{"formula": "B2 RuAl", "sg": "Pm-3m", "xc": "r2SCAN", "remark": "doubtful", "average DOS within approximately ±0.4 eV of the Fermi level [states/eV per atom]": 0.677}
{"formula": "tetragonal SrCo2Sb2 (101) surface", "sg": "I4/mmm", "case": "12.0 Å slab", "xc": "HSE06", "remark": "doubtful", "E_vac − E_F [eV]": 4.94}
{"formula": "RuCo2CuAl4", "sg": "P4/mmm", "case": "neutral Ru vacancy, 32-atom cell", "xc": "HSE06", "average DOS within approximately ±0.4 eV of the Fermi level [states/eV per atom]": 0.286}
{"formula": "PtAg", "sg": "P-3m1", "case": "(10-10) surface, 9.6 Å film", "xc": "EAM (force field)", "remark": "doubtful: the cells may differ in a second way, such as a distortion that only some of them made, so their differences needn't come from the stated change", "surface formation energy [J/m²]": 1.52}
{"formula": "CsCl-type RhIn", "sg": "Pm-3m", "case": "bismuth-for-indium substitution (Bi_In), substitution level 1/16", "xc": "WC", "remark": "doubtful: it includes the strain energy of another functional's geometry", "substitution energy E_sub [eV]": 1.72}
{"formula": "orthorhombic Zr3Pt3AlGa2", "sg": "Amm2", "xc": "r2SCAN", "average DOS within approximately ±0.4 eV of the Fermi level [states/eV per atom]": 0.356}
{"formula": "monoclinic GaBP2", "sg": "Pm", "case": "neutral gallium-on-boron antisite defect (Ga_B) (site 1 of 3), supercell size: 24 atoms, reference: pure elements", "xc": "PBEsol", "E_form [eV]": -0.51}
{"formula": "monoclinic LuScMn3FeC4", "sg": "C2", "xc": "HSE06", "average DOS within approximately ±0.4 eV of the Fermi level [states/eV per atom]": 0.264, "mixing enthalpy with respect to F222 LuScMn4C4 and F222 LuScFe4C4 [meV/atom]": -13.43}
{"formula": "rhombohedral Ca4AuAg2", "sg": "R-3m", "xc": "r2SCAN+SOC", "average DOS within approximately ±0.4 eV of the Fermi level [states/eV per atom]": 0.638}
{"formula": "orthorhombic Sn2CN2O", "sg": "Pccn", "case": "chlorine-for-oxygen substitution (Cl_O), substitution level 1/8", "xc": "r2SCAN", "substitution energy E_sub [eV]": 3.09}
{"formula": "tetragonal TaV3Pd4", "sg": "I4mm", "xc": "PET-OMat-S (machine-learned potential)", "speed of sound (shear waves, polycrystal) [km s⁻¹]": 1.793, "elastic Debye temperature θ_D [K]": 245.4}
{"formula": "hexagonal MoAs (11-20) surface", "sg": "P-6m2", "case": "5.0 Å slab", "xc": "HSE06", "theoretical band-gap energy [eV]": 0.00}